First-principles data

GGA-PBEsol gives a (010) slab of Pt2Mo-type VNi2 (d_slab = 8.8 Å) a work function of 4.6 eV.
GGA-PBEsol gives a (10-10) slab of hexagonal dihafnium sulfide (#194) (d_slab = 5.9 Å) a work function of 4.0 eV.
LDA predicts that a (100)-oriented slab of indium monobismuthide (≈12-Å-thick layer) has a work function of 4.4 eV.
RPBE predicts that a (100) slab of tetragonal AgNiIn (#107) (d_slab = 6.3 Å) has a work function of 4.0 eV.
GGA-PBEsol gives a (110) slab of tetragonal RuNiSi2 (#123) (d_slab = 4.1 Å) a work function of 5.0 eV.
GGA-PBEsol predicts that a (001) slab of orthorhombic MoCo2B4 (#71) (d_slab = 12.3 Å) has a work function of 5.1 eV.
WC gives the (010) surface of WMo (Cmmm) (8.9 Å film) a work function of 4.9 eV.
r²SCAN predicts that a (110) slab of cubic LiIn (#221) (d_slab = 14.2 Å) (remark: doubtful) has a work function of 3.5 eV.
rSCAN gives a (11-20)-oriented slab of titanium (ca. 9 Å thick, outermost titanium exchanged for tantalum) a work function of 3.8 eV.
GGA-PBEsol gives a (100) slab of D023 zirconium trialuminide (#139) (d_slab = 6.0 Å) a work function of 4.4 eV. As measured, ZrAl3 (phase not stated) has a work function of 3.31 eV (1400 K, approximate).
GGA-PBE predicts that a (110) slab of orthorhombic RuCuAl2 (#67) (d_slab = 6.4 Å) has a work function of 4.7 eV.
LDA gives a (11-20) slab of O3-type sodium thiochromite (d_slab = 8.8 Å) a work function of 4.3 eV.
r²SCAN+D3(BJ) gives a (110) slab of β-LiPb (#221) (d_slab = 14.9 Å) a work function of 3.6 eV.
GGA-PBEsol predicts that a (010)-oriented slab of NiTi (ca. 10 Å thick, outermost nickel exchanged for palladium) has a work function of 4.6 eV.
GGA-PBE gives a (100) slab of orthorhombic copper diselenide (#58) (d_slab = 10.1 Å) a work function of 5.0 eV.
GGA-PBEsol gives a (100) slab of tetragonal ZrFePdSi2 (#119) (d_slab = 3.9 Å) (remark: doubtful) a work function of 4.4 eV.